DFT results

formula; symmetry; lab value; theory; remark; result
Heusler Co₂FeGe; Fm-3m, #225; saturation moment per atom = 1.39 μB (at 4.2 or 5 K); r²SCAN; -; "largest site-resolved magnetic moment 3.12 μ_B; magnetization 1.51 T; magnitude of the spin polarization at the Fermi level 100 %"
MgRh₃In₃; R-3m, #166; -; r2SCAN+rVV10; -; "largest site-resolved magnetic moment 0.16 μ_B; magnetization 0.05 T; magnitude of the spin polarization at the Fermi level 26 %; FM stabilisation energy against the most favourable competing order 5 meV per magnetic atom"
Ag₇ZnCr₈Zr₈S₃₂; Fmm2, #42; -; r²SCAN; the magnetic order is undecided; "largest site-resolved magnetic moment 2.78 μ_B; magnetization 0.00 T; magnitude of the spin polarization at the Fermi level 6 %; FM stabilisation energy against the most favourable competing order -3 meV per magnetic atom"
Au3In20MoSe32; Cm; -; r2SCAN+rVV10; -; "largest site-resolved magnetic moment 2.65 μ_B; magnetization 0.00 T; FM stabilisation energy against the most favourable competing order -4 meV per magnetic atom"